Simulation summary

According to r²SCAN+rVV10, NaInI4 (space group Pmn2_1) has a crystallographic density D_x of 4.27 g/cm³, an energy above the lowest-energy combination of other phases of 28 meV atom⁻¹ and a cohesion energy of 2.47 eV atom⁻¹. According to HSE06 with spin-orbit coupling, Rb2AgYF6 (space group I4/m) has a difference between the direct and fundamental band gaps (HSE06+SOC) of 0.22 eV and a decrease in the HSE06 bandgap on including SOC of 0.06 eV. According to r²SCAN+rVV10, HfNbB3 (space group Cmcm) has a net spin moment of 0.00 μ_B/atom. According to r²SCAN+rVV10, Cs2Se2 (space group Immm) has a crystallographic density D_x of 3.74 g/cm³, an energy above the lowest-energy combination of other phases of 43 meV atom⁻¹ and a cohesion energy of 2.88 eV atom⁻¹.